Computed values

Task: estimate the DFT-r2SCAN result for YSe (yttrium monoselenide) (space group P6₃/mmc).
Answer: nearest neighbours (Y–Se) 2.82 Å

Q: What does DFT-r2SCAN give for Zr2CrPt9 (space group P4/mmm)?
A: The nearest neighbours (Cr–Pt) is 2.79 Å, the nearest neighbours (Pt–Pt) is 2.79 Å and the nearest neighbours (Zr–Pt) is 2.80 Å.

Task: estimate the DFT-r2SCAN result for Zn₂Rh₃Si (space group Cmmm).
Answer: nearest neighbours (Rh–Si) 2.48 Å and nearest neighbours (Rh–Zn) 2.53 Å

Q: What does DFT-r2SCAN give for PbAgLi₂ (space group F4̄3m)?
A: The nearest neighbours (Li–Ag) is 2.90 Å, the nearest neighbours (Li–Li) is 2.90 Å and the nearest neighbours (Li–Pb) is 2.90 Å.

Task: estimate the DFT-r2SCAN result for NaK₂H₃ (space group P3̄m1).
Answer: nearest neighbours (Na–H) 2.56 Å and nearest neighbours (K–H) 2.76 Å

Task: estimate the r2SCAN+rVV10 result for TlSbO₂ (space group C2/c).
Answer: nearest neighbours (Sb–O) 2.01 Å and nearest neighbours (Tl–O) 2.59 Å

Task: estimate the DFT-r2SCAN result for Co3Zn2Ge (space group C2/m).
Answer: nearest neighbours (Co–Ge) 2.44 Å and nearest neighbours (Co–Zn) 2.44 Å

Q: What does r2SCAN+rVV10 give for C₄H₆N₂OS (space group P2₁2₁2₁)?
A: The nearest neighbours (H–N) is 1.05 Å, the nearest neighbours (C–H) is 1.08 Å, the nearest neighbours (C–N) is 1.32 Å and the nearest neighbours (O–S) is 1.50 Å.

Task: estimate the DFT-r2SCAN result for Ba8Sn2Sb (space group C2/m).
Answer: nearest neighbours (Ba–Sb) 3.49 Å and nearest neighbours (Ba–Sn) 3.57 Å

Q: What does DFT-r2SCAN give for AlAgSc₂ (space group Fm3̄m)?
A: The nearest neighbours (Sc–Ag) is 2.96 Å and the nearest neighbours (Sc–Al) is 2.96 Å.

Q: What does DFT-r2SCAN give for CsSbF₆ (caesium hexafluoroantimonate) (space group R3̄m)?
A: The nearest neighbours (Sb–F) is 1.90 Å and the nearest neighbours (Cs–F) is 3.12 Å.

Q: What does DFT-r2SCAN give for PdCeSbH (space group P3m1)?
A: The nearest neighbours (Pd–H) is 1.74 Å, the nearest neighbours (Ce–H) is 2.64 Å and the nearest neighbours (Pd–Sb) is 2.66 Å.